DFT results

When electron transport in Ba2TiOF6 (Cc) is calculated with r2SCAN with spin–orbit coupling (remark: The electrons are so heavy that they may hop rather than move in bands, which the calculation assumes), the Seebeck coefficient at 600 K (doping 1e+18 per cm³) is -970 μV/K, the Seebeck coefficient at 600 K (doping 1e+19 per cm³) is -772 μV/K, the Seebeck coefficient at 600 K (doping 1e+20 per cm³) is -573 μV/K and the Seebeck coefficient at 600 K (doping 1e+21 per cm³) is -378 μV/K. We ran r2SCAN+U on CaNi(SO4)2 (C2/m) and found that its highest mode slope is 4.3 cm-1/GPa, its highest mode Gruneisen parameter is 0.22, its least Gruneisen parameter of modes from 50 cm-1 is 0.11 and its bulk modulus is 64 GPa.